Computed values

When the reaction CHCHNH2* → CHCHNH* + H* on Al/Ni-terminated NiAl(110) is calculated with rev-vdW-DF2 (remark: this method missed its lab check), the activation energy from the adsorbed reactant is 0.61 eV.
We ran rev-vdW-DF2 on CH3CH(CH3)OH(ads) → CH3CH(CH3)O(ads) + H(ads) on Al-terminated Al3Ti(110) (remark: this method missed its lab check) and found that its activation energy from the adsorbed reactant is 0.59 eV and its TS energy vs. gas-phase reactant is -0.24 eV.
When the reaction Rh(C2H4)(Cp)* → Rh(Cp)* + C2H4* on Rh(111) is calculated with rev-vdW-DF2 (remark: this method missed its lab check), the activation energy from the adsorbed reactant is 0.44 eV.
When SiH3Cl* decomposition to SiH2Cl* + H* on the Si termination of C49-TiSi2(021) in the a < c < b cell setting is calculated with RPBE//rev-vdW-DF2 (remark: the saddle has no imaginary mode on a rigid slab; the reactant is unbound in this method, so this means little), the activation energy from the adsorbed reactant is 0.23 eV.
We ran rev-vdW-DF2 on breakdown of Zn(C2H5)2F already adsorbed on ruthenium (0001) into Zn(C2H5)F* and C2H5* (remark: this method missed its lab check) and found that its activation energy from the adsorbed reactant is 0.03 eV.
When the reaction Al(CH3)3F* → Al(CH3)3* + F* on Al-terminated RuAl(100) is calculated with rev-vdW-DF2 (remark: this method missed its lab check), the activation energy from the adsorbed reactant is 0.44 eV.
When the reaction Ir(EtCp)(cod)* → Ir(EtCp)* + cod* on Ir(211) (cod: 1,5-cyclooctadiene) is calculated with r2SCAN+rVV10//rev-vdW-DF2 (remark: the same calculation in rev-vdW-DF2 missed its lab check; the barrier may be far too high, as the path may not begin at the reactant's lowest pose; the saddle is mainly another motion than the bond's breaking), the activation energy from the adsorbed reactant is 4.14 eV and the TS energy vs. gas-phase reactant is -1.00 eV.
When the reaction BOC(CH3)(CHC(CH3)(O))* → acac* + B* on Mo(321) (acac: acetylacetonate) is calculated with optB88-vdW//rev-vdW-DF2 (remark: the same calculation in rev-vdW-DF2 missed its lab check), the activation energy from the adsorbed reactant is 0.59 eV.
We ran r2SCAN+rVV10//rev-vdW-DF2 on the reaction SiH2I* → SiH2* + I* on Si-terminated hexagonal MoSi2(10-11) (remark: the same calculation in rev-vdW-DF2 missed its lab check; the surface itself rearranges) and found that its activation energy from the adsorbed reactant is 0.18 eV.
We ran rev-vdW-DF2 on the reaction (Cp)* → cyclo[CCHCHCHCH]* + H* on Al-terminated θ-CuAl2(001) (remark: this method missed its lab check; a much lower path may exist) and found that its activation energy from the adsorbed reactant is 1.34 eV.
When the dissociation of adsorbed HCOO into adsorbed CO2 and H on Ni(111) is calculated with RPBE//rev-vdW-DF2, the activation energy from the adsorbed reactant is 1.16 eV.
We ran rev-vdW-DF2 on the reaction Ni(CH2CHCH2)* → Ni(CH2CHCH)* + H* on Ni/Si-terminated NiSi(111) (remark: this method missed its lab check; the barrier may be too low, as DFT didn't follow the whole path) and found that its activation energy from the adsorbed reactant is 1.23 eV.
We ran optB88-vdW//rev-vdW-DF2 on CH3Br(ads) → CH3(ads) + Br(ads) on Al3Sc(111) with mixed Al/Sc termination (remark: the same calculation in rev-vdW-DF2 missed its lab check) and found that its activation energy from the adsorbed reactant is 0.40 eV and its TS energy vs. gas-phase reactant is -0.30 eV.
We ran RPBE//rev-vdW-DF2 on SiClI2* dissociation to SiI2* + Cl* on Ni-terminated δ-Ni2Si(100) (cell axes ordered b < a < c) (remark: a bond is so stretched that an adsorbate may be little more than its pieces; the barrier may be far too high, as the path may not begin at the reactant's lowest pose) and found that its activation energy from the adsorbed reactant is 0.51 eV.
When cyclo[CCH2CH2CHCHCHCH2CH]* → cyclo[CCCH2CH2CHCHCHCH2]* + H* on Al/Ir-terminated IrAl(110) is calculated with r2SCAN+rVV10//rev-vdW-DF2 (remark: the same calculation in rev-vdW-DF2 missed its lab check), the activation energy from the adsorbed reactant is 0.01 eV.
We ran rev-vdW-DF2 on the reaction cyclo[C(CH2CH3)(SiH)CHCHCHCH]* → cyclo[C(CH2CH3)(Si)CHCHCHCH]* + H* on Si-terminated IrSi(011) (axes b < a < c) (remark: this method missed its lab check) and found that its activation energy from the adsorbed reactant is 0.28 eV.